Calculated properties

According to Slack's formula on r2SCAN's elastic constants, LuOF in F-43m has a lattice thermal conductivity at 300 K by Slack's formula of 17.6 W/(m K).